beta-Ga2O3 in C2/m, In on Ga's site next to interstitial O, charge -1, spin 1/2, on the Ga site with 6 O at a mean 2.00 Å, about C1 symmetry, nucleus: In with 7 O at 2.10 to 2.29 Å, part of the defect, 2.29 Å from the atom with the most spin by DD-PBE0 on HSE06 geometries (remark: this charge is never the stable one) → indium-115 quadrupole coupling constant eQV_zz/h 134 MHz, atomic spin population (Voronoi partitioning) -0.007 electrons
bixbyite indium oxide in Ia-3, Ga at the In position next to Mo at the In position, charge +2, spin 1/2, on the In site with 6 O at a mean 2.19 Å and the In site with 6 O at a mean 2.19 Å, about C1 symmetry, nucleus: In with 6 O at 2.11 to 2.30 Å, 3.37 Å from the atom with the most spin by DD-PBE0 on HSE06 geometries → indium-115 quadrupole coupling constant eQV_zz/h 173 MHz, atomic spin population (Voronoi partitioning) 0.010 electrons